First-principles data

Task: estimate the r²SCAN+D3(BJ)-ATM result for Ga incorporated on the In sublattice (site 2 of 2) in tetragonal Sc₁₂ZrIn₃ (P4/mmm) (1 out of 6).
Answer: density of states within about 0.4 eV of the Fermi level 1.323 states/eV per atom

Q: What does r²SCAN+rVV10 give for tetragonal Co₄CuGa₅(1 1 0) (P4/mmm) (8.0-Å-thick slab)?
A: The magnetic moment is 0.32 μB/atom.

Task: estimate the HSE06 result for the neutral Cd vacancy in monoclinic Pb₂Cd₂SnSe₅ (C2/m) (supercell size: 30 atoms) (remark: doubtful).
Answer: computed widest gap near the Fermi level 0.323 eV

Q: What does OFR2 give for neutral Sc on the Al site in tetragonal Y₂ScAlN₄ (I4̄) (40-atom supercell, elemental reference states) (remark: doubtful: it includes the strain energy of another functional's geometry)?
A: The formation energy is -1.15 eV.

Q: What does HSEsol give for Au incorporated on the Cu sublattice in L12 PdCu₃ (Pm3̄m) (with 8.33% gold)?
A: The density of states within about 0.4 eV of the Fermi level is 0.235 states/eV per atom.

Task: estimate the HSE06 result for orthorhombic ZnCd₅SnO₈ (Immm).
Answer: computed band gap 1.41 eV

Task: estimate the PBEsol result for Zn incorporated on the Cu sublattice in monoclinic MgPd₂Cu (C2/m) (1 out of 8).
Answer: density of states within about 0.4 eV of the Fermi level 0.242 states/eV per atom

Task: estimate the PBEsol result for P incorporated on the O sublattice in tetragonal LuSb₂O₄Cl (P4/mmm) (1 out of 16).
Answer: net spin moment of the cell 1 μB and largest spin moment on one atom 0.395 μB

Task: estimate the HSE12 result for a sheet of CaTlI3.
Answer: ionization potential 6.72 eV

Task: estimate the SevenNet-l3i5 (machine-learned potential) result for tetragonal Nb₃MoAl₄ (I4mm).
Answer: volume 16.6 Å³/atom

Q: What does r2SCAN give for Sn incorporated on the In sublattice in tetragonal RhPdIn₂ (P4/mmm) (1 out of 16)?
A: The lattice constant a is 3.155 Å, the lattice constant c is 6.825 Å, the mean distance from the doped site to its 14 nearest neighbours is 2.986 Å and the change in volume per atom is 0.167 %.

Q: What does HSE06+D3 give for trigonal Y₂CI₂ (P3̄m1)?
A: The computed smallest direct gap is 1.622 eV and the hole mass (harmonic mean over directions) is 0.463 m_e.

Q: What does HLE17 give for Cd incorporated on the In sublattice in trigonal Pt₂InS₃ (P3̄m1) (with 25% cadmium)?
A: The density of states within about 0.4 eV of the Fermi level is 0.260 states/eV per atom.

Task: estimate the PBEsol result for the (0 1 0) surface of orthorhombic dimagnesium silicide (Mg₂Si) (Pnma) (10.4-Å-thick slab).
Answer: computed band gap 0.00 eV
In the lab, bulk Mg2Si (cubic, Fm-3m) shows a band gap of 0.77 eV.

Task: estimate the r2SCAN result for a (010) film of TaIr2 (about 12 Å thick, with Au for the outermost Ir).
Answer: computed band gap 0.00 eV

Task: estimate the PBEsol result for BaNi2P2O8 (R-3) (remark: not the ground state; doubtful).
Answer: computed widest gap near the Fermi level 0.986 eV and computed gap between filled and empty levels 0.986 eV

Task: estimate the PBEsol result for As incorporated on the Ge sublattice in hexagonal dinickel germanide (Ni₂Ge) (P6₃/mmc) (1 out of 12).
Answer: substitution energy 0.41 eV

Task: estimate the r2SCAN result for a neutral Ta vacancy (site 3 of 4) in Ta8Nb5 (P-1) (26-atom cell).
Answer: density of states within about 0.4 eV of the Fermi level 1.283 states/eV per atom

Q: What does HISS give for Ca2PdCuAl4 (Amm2)?
A: The density of states within about 0.2 eV of the Fermi level is 0.312 states/eV per atom.

Q: What does TM give for Cl incorporated on the C sublattice (site 3 of 4) in rhombohedral Ta₅Nb₂C₇ (R3̄m) (with 4.76% chlorine)?
A: The density of states within about 0.4 eV of the Fermi level is 0.326 states/eV per atom.

Q: What does HSE12s give for hexagonal NbV₂ (P6₃/mmc)?
A: The computed band gap is 0.00 eV.

Task: estimate the HSE06 result for a neutral interstitial O atom in tetragonal V₅RuGa₂ (P4̄m2) (supercell size: 32 atoms).
Answer: density of states within about 0.4 eV of the Fermi level 0.544 states/eV per atom

Task: estimate the r2SCAN result for a sheet of Hf3Ti2Se10.
Answer: computed widest gap near the Fermi level 0.313 eV and computed gap between filled and empty levels 0.313 eV

Task: estimate the r2SCAN result for cubic MoMnIrSi (F4̄3m) (remark: doubtful).
Answer: formation energy -0.46 eV/atom